Q: What does WC give for LaNiO$_{3}$ [R-3c]?
A: The electronic density of states near the Fermi level (within about 0.4 eV) is 0.409 states/eV per atom, the near-E$_{F}$ spin polarization is -20.65 % and the largest local magnetic moment (spin contribution) is 0.345 Bohr magnetons.

In experiments on LiAlO2 (I41/amd), a = 3.887, c = 8.3 Å (δ).
Q: What does r²SCAN give for δ-LiAlO$_{2}$?
A: The unit-cell parameter a is 3.862 Å and the cell length c is 8.284 Å.

Task: estimate the AM05 result for niobium incorporated on the rhodium sublattice in RhSn$_{2}$ [I4/mcm] (1 in 8).
Answer: energy of substitution 1.32 eV

Q: What does r²SCAN give for the (0001) surface of Pd3Se2 [R32] (7.8 Å film)?
A: The vacuum work function is 5.32 eV.